Q: What does DFT-r2SCAN give for RhPt₂ [I4/mmm]?
A: The DOS near EF (about ±0.4 eV) is 1.601 states/eV per atom.

Task: estimate the DFT-HSE06 result for W₄RuRhAg₂ [P4/mmm] (SL with (m, n) = (1, 1)).
Answer: DOS near EF (about ±0.4 eV) 0.516 states/eV per atom

Q: What does AM05 give for ScRh₂NiC [P4/mmm]?
A: The DOS near EF (about ±0.4 eV) is 0.631 states/eV per atom.

Task: estimate the r²SCAN+D3(BJ) result for ordered ReSSe₀.₅Te₀.₅ [P3m1].
Answer: DOS near EF (about ±0.4 eV) 0.781 states/eV per atom

Task: estimate the DFT-PBEsol result for Cu₄NiAg [Amm2].
Answer: DOS near EF (about ±0.4 eV) 0.448 states/eV per atom

Task: estimate the DFT-r2SCAN result for TiCo₂CuAlGa [Pmc2₁] (SL with (m, n) = (2, 2)).
Answer: DOS near EF (about ±0.4 eV) 0.550 states/eV per atom

Q: What does DFT-HSE06 give for ZrCr₂Se [Cmcm] (remark: not the ground state; doubtful)?
A: The DOS near EF (about ±0.4 eV) is 0.416 states/eV per atom.

Q: What does DFT-r2SCAN give for MnRuAs₄ [P2/m]?
A: The DOS near EF (about ±0.4 eV) is 0.303 states/eV per atom, the spin polarization P close to the Fermi level is -44.40 % and the largest on-site spin moment is 2.726 μ_B.

Q: What does DFT (LDA) give for Ti₂WAl₂Ga [C2/m]?
A: The DOS near EF (about ±0.4 eV) is 0.729 states/eV per atom.

Q: What does DFT (LDA) give for Sr₄CdInSi₂ [Pmm2] (SL with (m, n) = (1, 1))?
A: The DOS near EF (about ±0.4 eV) is 0.626 states/eV per atom.

Task: estimate the rMS-RPBEl result for K₂TiCl₅ [P4/mmm].
Answer: DOS near EF (about ±0.4 eV) 0.254 states/eV per atom, spin polarization P close to the Fermi level 100 % and largest on-site spin moment 0.883 μ_B

Task: estimate the DFT-r2SCAN result for Ti₂Co₄CuRh [P4/mmm] (SL with (m, n) = (2, 2)) (remark: doubtful).
Answer: DOS near EF (about ±0.4 eV) 0.495 states/eV per atom, spin polarization P close to the Fermi level -73.53 % and largest on-site spin moment 1.787 μ_B